Simulation summary

With r²SCAN, we obtain for the iron tetranitride(110) surface in No. 2 (3.6 Å thick) a conduction band minimum below the vacuum level of 4.83 eV. With LDA, we obtain for the Pb3Se2Te(110) surface in No. 10 (3.8 Å thick) a conduction band minimum below the vacuum level of 4.03 eV. With GGA-PBEsol, we obtain for the AlScY2O6(010) surface in No. 14 (5.5 Å thick) a conduction band minimum below the vacuum level of 2.55 eV. With r²SCAN, we obtain for the scandium orthotantalate(100) surface in No. 31 (3.9 Å thick) a conduction band minimum below the vacuum level of 2.58 eV. With LDA, we obtain for the TiGeO4(100) surface in No. 119 (3.7 Å thick) a conduction band minimum below the vacuum level of 4.93 eV. With GGA-PBEsol, we obtain for the Bi2ZnO4(010) surface in No. 12 (3.4 Å thick) a conduction band minimum below the vacuum level of 3.70 eV. Calculations on the Ag2ThBa2Se5(100) surface in No. 12 (12.7 Å thick) with HSE yield a conduction band minimum below the vacuum level of 2.94 eV. Calculations on a 2D sheet of SbSeO in No. 5 (N = 2 layers) with HLE17 yield a conduction band minimum below the vacuum level of 4.63 eV.